Simulation summary

formula  case  method  remark  F Bader charge (ground state) [e]  Bader charge on core-ionised F, counting the hole's positive charge [e]  increase in the adsorbate's Bader electron population with the core hole (an overestimate of the charge transfer)  peak-to-peak variation of the initial-state fluorine 1s shift among like atoms [eV]
hydroxylated α-Al2O3 (0001) facet with bridge-bonded OH at a surface concentration of 15.3/nm²  F atom (in F5W; bonded to W; accepting an H bond from O; one of 4 alike) of the adsorbed product of the step O-H* + WF6 → O-WF5* + HF, adsorption density 0.73 nm⁻²  r²SCAN on r²SCAN+rVV10 geometries  the product may have lower forms  -0.64  0.04  0.19  0.09